First-principles data

| formula | symmetry | theory | bulk modulus K [GPa] | measured |
|---|---|---|---|---|
| CaTiTeO6 | Pna2_1, No. 33 | r2SCAN | 144 | - |
| ZrIrZn | Cmcm | r2SCAN | 172 | - |
| LiEr3Ir2 | P-3m1 | r2SCAN | 105 | - |
| Ca3V5O12 (calcium vanadium oxide) | R-3c, No. 167 | r2SCAN+U | 134 | - |
| calcium hafnate (CaHfO3) | R3c, No. 161 | r2SCAN | 165 | - |
| GdHf16Ta(CN2)9N18 | P3m1 | r2SCAN | 172 | - |
| GeS2 | Fd-3m | r2SCAN+rVV10 | 63 | GeS2 (amorphous): bulk modulus = 13.5 GPa |
| CsTh6Ga2Al5Ge2Si9 | P-6m2, No. 187 | r2SCAN | 78 | - |
| CsRbNaTlF6 | F-43m, No. 216 | r2SCAN | 41 | - |
| MgZr2N | P63/mmc | r2SCAN | 106 | - |
| Hf3NiPt2 intermetallic | Cmcm, No. 63 | r2SCAN | 181 | - |
| KIr2O4 | Pmmn | r2SCAN | 83 | - |